Simulation summary

According to rev-vdW-DF2, MoSeTe (P3m1) (+1.5% biaxial strain in the (0001) plane, other dimensions held) has a mean distance to the closest neighbouring atom of 2.638 Å, a minimum first-shell coordination distance d_min of Te of 2.726 Å and a maximum first-shell bond length around tellurium of 2.737 Å.

At the GGA-PBE level, PbF2 (Fm-3m) (+1.5% shear strain between [110] and [001]) shows a mean distance to the closest neighbouring atom of 2.587 Å, a minimum first-shell coordination distance d_min of F of 2.587 Å and a maximum first-shell bond length around fluorine of 2.610 Å.

At the GGA-PBE level, NaBiO2 (P63/mmc) (on the lattice of AgBiO2) shows a mean distance to the closest neighbouring atom of 2.162 Å and an average nearest-neighbor distance at the 2-coordinate Na site of 2.079 Å.

According to PBE+D3(BJ), TaMoS4 (P-6m2) (-3.6% biaxial strain in the (0001) plane, other dimensions held) has a mean distance to the closest neighbouring atom of 2.408 Å, a minimum first-shell coordination distance d_min of Mo of 2.389 Å and a maximum first-shell bond length around molybdenum of 2.389 Å.